Simulation summary

the gas-phase dissociative ionization e⁻ + AlCl3(C2H4) → AlCl2(C2H4) + Cl⁺ + 2 e⁻ by B2GP-PLYP-D3(BJ)//ωB97X-D3(BJ) (remark: not checked against measurements) → thermochemical threshold energy at 0 K 17.30 eV
gas-phase dissociative ionization e⁻ + ZnEtCl → ZnEt⁺ + Cl + 2 e⁻ by B2GP-PLYP-D3(BJ)//ωB97X-D3(BJ) (remark: not checked against measurements) → thermochemical threshold energy at 0 K 11.50 eV
gas-phase dissociative electron attachment e⁻ + CrO2Me2 → CrO2Me⁻ + CH3 by B2GP-PLYP-D3(BJ)//ωB97X-D3(BJ) (remark: not checked against measurements; the double hybrid and the other functionals disagree) → thermochemical threshold energy at 0 K 0.76 eV
process CFCl3(g) + e⁻ → CCl3(g) + F⁺(g) + 2e⁻ by ωB97M-V//ωB97X-D3(BJ) → thermochemical threshold energy at 0 K 21.97 eV
gas-phase dissociative ionization e⁻ + SiH(OEt)3 → SiH(OEt)2 + OEt⁺ (rearranged) + 2 e⁻ by B2GP-PLYP-D3(BJ)//ωB97X-D3(BJ) (remark: not checked against measurements) → thermochemical threshold energy at 0 K 11.49 eV
gas-phase dissociative ionization e⁻ + Ru(cod) → Ru⁺ + cod + 2 e⁻, cod: 1,5-cyclooctadiene by PBE0-D3(BJ)//ωB97X-D3(BJ) (remark: not checked against measurements; an atom's spin-orbit lowering may be too small) → thermochemical threshold energy at 0 K 10.31 eV
gas-phase dissociative ionization e⁻ + ZrH(NHMe)3 → ZrH(NHMe)2⁺ + NHMe + 2 e⁻ by ωB97M-V//ωB97X-D3(BJ) (remark: not checked against measurements) → thermochemical threshold energy at 0 K 9.98 eV
Co(OH)⁺ + OH + 2e⁻ channel in electron ionization of gas-phase Co(OH)2 by r2SCAN-D4//ωB97X-D3(BJ) (remark: not checked against measurements) → thermochemical threshold energy at 0 K 12.36 eV
the gas-phase dissociative electron attachment e⁻ + WCl5(AsH3) → WCl5⁻ + AsH3 by ωB97M-V//ωB97X-D3(BJ) (remark: not checked against measurements; far from the other functionals) → thermochemical threshold energy at 0 K -3.10 eV
the gas-phase dissociative electron attachment e⁻ + BMe2(OtBu) → BMe(OtBu)⁻ + CH3 by ωB97M-V//ωB97X-D3(BJ) (remark: not checked against measurements) → thermochemical threshold energy at 0 K 4.17 eV
gas-phase dissociative electron attachment e⁻ + MoMeCl4 → MoMeCl3 + Cl⁻ by r2SCAN-D4//ωB97X-D3(BJ) (remark: not checked against measurements) → thermochemical threshold energy at 0 K -1.26 eV
the gas-phase dissociative electron attachment e⁻ + SF3Cl → SF2Cl + F⁻ by B2GP-PLYP-D3(BJ)//ωB97X-D3(BJ) (remark: not checked against measurements) → thermochemical threshold energy at 0 K 0.27 eV
gas-phase dissociative ionization e⁻ + Ta(vinyl)Cl4 → TaCl4⁺ + C2H3 + 2 e⁻ by PBE0-D3(BJ)//ωB97X-D3(BJ) (remark: not checked against measurements) → thermochemical threshold energy at 0 K 9.82 eV
gas-phase dissociative ionization e⁻ + HfCl(NMe2) → HfCl⁺ + NMe2 + 2 e⁻ by ωB97M-V//ωB97X-D3(BJ) (remark: not checked against measurements; the spin-orbit correction may lower a closed shell slightly too much; spin-contaminated) → thermochemical threshold energy at 0 K 11.02 eV
the gas-phase dissociative ionization e⁻ + SnMeCl → SnCl + CH3⁺ + 2 e⁻ by B2GP-PLYP-D3(BJ)//ωB97X-D3(BJ) (remark: not checked against measurements) → thermochemical threshold energy at 0 K 12.10 eV
gas-phase dissociative ionization e⁻ + SiH2(SiMe3) → SiH2 + SiMe3⁺ + 2 e⁻ by ωB97M-V//ωB97X-D3(BJ) (remark: not checked against measurements) → thermochemical threshold energy at 0 K 8.50 eV
gas-phase dissociative electron attachment e⁻ + BCl(NMe3) → BCl⁻ + NMe3 by r2SCAN-D4//ωB97X-D3(BJ) (remark: not checked against measurements) → thermochemical threshold energy at 0 K 0.43 eV
reaction CF3CHFCF3(g) + e⁻ → CF3CHF(g) + CF3⁻(g), parent molecule: 1,1,1,2,3,3,3-heptafluoropropane by ωB97M-V//ωB97X-D3(BJ) (remark: not checked against measurements) → thermochemical threshold energy at 0 K 2.17 eV
dissociative attachment process e + AlBr3(C2H4) → Br⁻ + AlBr2(C2H4) in the gas phase by B2GP-PLYP-D3(BJ)//ωB97X-D3(BJ) (remark: not checked against measurements) → thermochemical threshold energy at 0 K 0.45 eV
process ZrHF3(g) + e⁻ → ZrHF2(g) + F⁺(g) + 2e⁻ by PBE0-D3(BJ)//ωB97X-D3(BJ) (remark: not checked against measurements) → thermochemical threshold energy at 0 K 24.13 eV
the gas-phase dissociative electron attachment e⁻ + InH(NMe3) → InH⁻ + NMe3 by PBE0-D3(BJ)//ωB97X-D3(BJ) (remark: not checked against measurements) → thermochemical threshold energy at 0 K 0.16 eV
ZnH⁺ + SH + 2e⁻ channel in electron ionization of gas-phase ZnH(SH) by PBE0-D3(BJ)//ωB97X-D3(BJ) (remark: not checked against measurements) → thermochemical threshold energy at 0 K 11.53 eV
dissociative electron ionisation of an isolated CBr3 molecule into CBr2⁺, atomic bromine and 2 outgoing electrons by r2SCAN-D4//ωB97X-D3(BJ) (remark: not checked against measurements) → thermochemical threshold energy at 0 K 11.05 eV
gas-phase ion-pair formation e⁻ + ScCl2(SMe) → ScCl2⁺ + SMe⁻ + e⁻ by r2SCAN-D4//ωB97X-D3(BJ) (remark: not checked against measurements) → thermochemical threshold energy at 0 K 9.00 eV